Computed values

r2SCAN+rVV10 predicts that the band of the wag of CH2 bonded to C and N (mixed with the umbrella of CH3 bonded to C; one mode per cell) at the reacting site after the step Si-H* + Hf(NEtMe)4 → Si-NEtMe* + HfH(NEtMe)3 on (2×1)-reconstructed Si(100) surface with each dimer atom capped by a single H (supercell cross-section 1.2 nm²) (remark: the product may have lower forms) has an ω<sub>harm</sub> of 1374 cm-1.